Simulation summary

diffusion of the Al vacancy along the Σ5 (210)[001] symmetric tilt grain boundary in CsCl-type RuAl was studied in DFT-r2SCAN (remark: not checked against measurements; not relaxed in its magnetic state), where its segregation energy of the defect from the RuAl lattice interior (negative = trapped at the boundary) equals -1.03 eV.
diffusion of the Al vacancy along the coincidence interface of RuAl(110) with Ti(0001) (10:18 surface unit cells, twist angle 5.3°, in-plane strain in Ti of -2.2% and -4.2%) was studied in RPBE (remark: the same calculation in r2SCAN missed its lab check; an idealized interface; metastable, as the host can rebuild around the defect; not relaxed in its magnetic state), where its segregation energy of the defect from the RuAl lattice interior (negative = trapped at the boundary) equals -0.80 eV.